First-principles data

| Formula | Space group | Case | Theory | Remark | RPBE dissociative adsorption energy of CH4 (adjacent fragments) [eV] |
|---|---|---|---|---|---|
| (201)-oriented ScPd6Sn surface | P4/mmm | - | RPBE | on (201), C next to Pd and Sc, H to Pd | 0.70 |
| (010)-oriented LuY2Ni surface | Pnma | - | RPBE | on (010), C next to Y, H to Lu and Y | -0.86 |
| (0001)-oriented Nb2Mo3Ni7P11S2 surface | P3m1 | - | RPBE | on the first side of (0001), next to S | 1.92 |
| (0001)-oriented Y5Ru3 surface | P6_3/mcm | - | RPBE | on (0001), next to Ru and Y | -0.27 |
| Ni3Pt2Ga10 | R-3m | (0001) surface | RPBE | on (0001), nearest to Ga and Pt | 0.80 |
| (110)-oriented Y2RuRh surface | Fm-3m | - | RPBE | on (110), next to Ru and Y | -0.72 |